According to AM05, the (110) surface of BaCaAu2 (P4/mmm) (5.3 Å film) has a density of states within about 0.2 eV of the Fermi energy of 0.619 states/eV per atom. According to HSE12s, Cu2Ni3Ge2 (R-3m, No. 166) has a density of states within about 0.2 eV of the Fermi energy of 0.317 states/eV per atom. At the r²SCAN level, La2PdGe2(010) (C2/m, No. 12) (film 8.8 angstroms in thickness) shows a density of states within about 0.2 eV of the Fermi energy of 0.536 states/eV per atom. According to vdW-DF3-opt2, ZrW4Mo5(110) (P4/mmm, No. 123) (film 4.5 angstroms in thickness) has a density of states within about 0.2 eV of the Fermi energy of 1.058 states/eV per atom.